DFT results

Crystal	Symmetry	Case	Functional	Ionization potential [eV]
GdBiO4	P21/c	(001) surface, 11.6 Å film	r²SCAN	6.12